[DFT (r2SCAN)] hexagonal YPdTl in P-62m: imaginary part of the interband dielectric function at 0.5 eV = 30, imaginary part of the interband dielectric function at 0.75 eV = 30, imaginary part of the interband dielectric function at 1 eV = 37, imaginary part of the interband dielectric function at 1.25 eV = 25, imaginary part of the interband dielectric function at 1.5 eV = 23, imaginary part of the interband dielectric function at 2 eV = 20
[DFT (r2SCAN)] tetragonal Sr2Pt4Al3Ge in P-4m2: imaginary part of the interband dielectric function at 0.5 eV = 87, imaginary part of the interband dielectric function at 0.75 eV = 43, imaginary part of the interband dielectric function at 1 eV = 32, imaginary part of the interband dielectric function at 1.25 eV = 29, imaginary part of the interband dielectric function at 1.5 eV = 18, imaginary part of the interband dielectric function at 2 eV = 17
[DFT (r2SCAN)] orthorhombic Sr2Pd2Cu in Immm: imaginary part of the interband dielectric function at 0.5 eV = 24, imaginary part of the interband dielectric function at 0.75 eV = 28, imaginary part of the interband dielectric function at 1 eV = 24, imaginary part of the interband dielectric function at 1.25 eV = 14, imaginary part of the interband dielectric function at 1.5 eV = 13, imaginary part of the interband dielectric function at 2 eV = 10
[DFT (r2SCAN)] tetragonal Nb2Ni9Au in P4/mmm: imaginary part of the interband dielectric function at 0.5 eV = 27, imaginary part of the interband dielectric function at 0.75 eV = 59, imaginary part of the interband dielectric function at 1 eV = 66, imaginary part of the interband dielectric function at 1.25 eV = 59, imaginary part of the interband dielectric function at 1.5 eV = 59, imaginary part of the interband dielectric function at 2 eV = 36
[DFT (r2SCAN)] Sr2Cu15Zn2 in R-3m: imaginary part of the interband dielectric function at 0.5 eV = 148, imaginary part of the interband dielectric function at 0.75 eV = 77, imaginary part of the interband dielectric function at 1 eV = 40, imaginary part of the interband dielectric function at 1.25 eV = 23, imaginary part of the interband dielectric function at 1.5 eV = 14, imaginary part of the interband dielectric function at 2 eV = 8.8
[DFT (r2SCAN)] Ca4RhP in P4/mmm: imaginary part of the interband dielectric function at 3 eV = 6.6, imaginary part of the interband dielectric function at 5 eV = 4.5
[DFT (r2SCAN)] tetragonal Rh4ZnGe2 in P4/mmm: imaginary part of the interband dielectric function at 3 eV = 11, imaginary part of the interband dielectric function at 5 eV = 6.1
[DFT (r2SCAN)] rhombohedral Sr2Pt6GaB in R-3m: imaginary part of the interband dielectric function at 0.5 eV = 33, imaginary part of the interband dielectric function at 0.75 eV = 17, imaginary part of the interband dielectric function at 1 eV = 16, imaginary part of the interband dielectric function at 1.25 eV = 26, imaginary part of the interband dielectric function at 1.5 eV = 30, imaginary part of the interband dielectric function at 2 eV = 22